DFT results

Y4Pd12Al in Im-3m was studied in r²SCAN, where its electronic density of states at the Fermi level N(E_F) equals 0.12 per eV per atom.
YIrSn2 in Cmcm was studied in r²SCAN, where its electronic density of states at the Fermi level N(E_F) equals 0.41 per eV per atom.
Within r²SCAN, Zr2CuAs in Amm2 is found to have an electronic density of states at the Fermi level N(E_F) of 0.55 per eV per atom.
Within r²SCAN+rVV10, SrZnBi2 in Pnma is found to have an electronic density of states at the Fermi level N(E_F) of 0.096 per eV per atom.
CaPd4Al6 in P-6m2 was studied in r²SCAN, where its electronic density of states at the Fermi level N(E_F) equals 0.31 per eV per atom.
NbNiP2 in Pnma was studied in r²SCAN, where its electronic density of states at the Fermi level N(E_F) equals 0.31 per eV per atom.
Within r²SCAN, Ba4IrAg2 in C2/m is found to have an electronic density of states at the Fermi level N(E_F) of 0.49 per eV per atom.
Within r²SCAN, Zr2AlSe in Cmcm is found to have an electronic density of states at the Fermi level N(E_F) of 0.43 per eV per atom.
Ni2CuAl in P4/mmm was studied in r²SCAN, where its electronic density of states at the Fermi level N(E_F) equals 0.23 per eV per atom.
Fe3RuRh12 in P4/mmm was studied in r²SCAN, where its electronic density of states at the Fermi level N(E_F) equals 0.85 per eV per atom.
Within r²SCAN, Ba2IrPdGa6 in R-3m is found to have an electronic density of states at the Fermi level N(E_F) of 0.47 per eV per atom.
Within r²SCAN, CaTaVIr2 in I-4m2 is found to have an electronic density of states at the Fermi level N(E_F) of 0.67 per eV per atom.
Within r²SCAN, Hf3Pt12In in P4/mmm is found to have an electronic density of states at the Fermi level N(E_F) of 0.29 per eV per atom.
Sc11Pd4Ag9 in Cmmm was studied in r²SCAN, where its electronic density of states at the Fermi level N(E_F) equals 0.70 per eV per atom.
La2Pd12Si7 in P-3 was studied in r²SCAN, where its electronic density of states at the Fermi level N(E_F) equals 0.33 per eV per atom.
Sc4RuAl in C2/c was studied in r²SCAN, where its electronic density of states at the Fermi level N(E_F) equals 0.95 per eV per atom.
La3GaBr3 in Pm-3m was studied in r²SCAN+rVV10, where its electronic density of states at the Fermi level N(E_F) equals 0.23 per eV per atom.
CaGdNi2Zn in Imm2 was studied in r²SCAN, where its electronic density of states at the Fermi level N(E_F) equals 0.41 per eV per atom.
Within r²SCAN, Sr2Rh3Ga5 in Ibam is found to have an electronic density of states at the Fermi level N(E_F) of 0.50 per eV per atom.
Within r²SCAN, Hf4MnIn in C2/c is found to have an electronic density of states at the Fermi level N(E_F) of 0.84 per eV per atom.
ZrCuGa in P63/mmc was studied in r²SCAN, where its electronic density of states at the Fermi level N(E_F) equals 0.74 per eV per atom.
Within r²SCAN, Au3GaSn in P2_1/m is found to have an electronic density of states at the Fermi level N(E_F) of 0.34 per eV per atom.
Within r²SCAN, Ca3Ni2P3 in Cmcm is found to have an electronic density of states at the Fermi level N(E_F) of 0.45 per eV per atom.
Within r²SCAN+rVV10, Ca3Y4Te8 in C2/m is found to have an electronic density of states at the Fermi level N(E_F) of 0.28 per eV per atom.
Within r²SCAN+rVV10, Ag2NiV2Te6 in P-1 is found to have an electronic density of states at the Fermi level N(E_F) of 0.21 per eV per atom.
FeRuPt14 in Amm2 was studied in r²SCAN, where its electronic density of states at the Fermi level N(E_F) equals 1.31 per eV per atom.
Within r²SCAN, Ta3VMo2 in P4/mmm is found to have an electronic density of states at the Fermi level N(E_F) of 0.82 per eV per atom.
Within r²SCAN, Cr2TiTe4 in Cm is found to have an electronic density of states at the Fermi level N(E_F) of 0.35 per eV per atom.
Within r²SCAN, Zr2FeNiIr2Al2 in P-4m2 is found to have an electronic density of states at the Fermi level N(E_F) of 0.41 per eV per atom.
Sc3Mg2Ni3 in P6_3/mcm was studied in r²SCAN, where its electronic density of states at the Fermi level N(E_F) equals 0.80 per eV per atom.
Within r²SCAN, CrFeCoSi in F-43m is found to have an electronic density of states at the Fermi level N(E_F) of 0.47 per eV per atom.
Hf3Mn4Si4 in Immm was studied in r²SCAN, where its electronic density of states at the Fermi level N(E_F) equals 0.40 per eV per atom.